DFT results

gaseous CoCp(PF3), name: (cyclopentadienyl)(trifluorophosphine)cobalt by ωB97X-D3(BJ) => shortest center-to-ligand Co-C distance 2.116 angstrom, largest Co–C separation between centre and ligand 2.204 angstrom, Co–P distance 2.085 angstrom, Cnt–Co–P angle (Cnt = cyclopentadienyl centroid) 135 degrees